Calculated properties

According to DFT-HSE06, an added Hf atom (bonded to 6 O at 1.95 to 2.24 Å; 2.9 Å into the amorphous InGaZnO4 from the interface) at Hf on Ga's site with added H (charge +2; 2.3 Å into the amorphous InGaZnO4 from the interface) in a stack of amorphous HfO2 on amorphous InGaZnO4 (remark: one small model of the interface; includes a wider rearrangement of the stack) has a q_IAO(Hf) in the ground state of 1.55 e. At the DFT-HSE06 level, a Hf atom (bonded to 8 O at 2.10 to 2.42 Å; 4.6 Å from the defect's centre; 2.0 Å into the amorphous HfO2 from the interface) at interstitial O (charge +2; 5.4 Å into the amorphous HfO2 from the interface) in a stack of amorphous HfO2 film on amorphous SiO2 (remark: one small model of the interface; includes a wider rearrangement of the stack) shows a q_IAO(Hf) in the ground state of 1.59 e.